According to DFT-LDA, Co2Al5 in R-3m (NM calculation) (remark: doubtful: it includes the strain energy of another functional's geometry) has an energy relative to the ferromagnetic start of -1.85 meV per Co atom.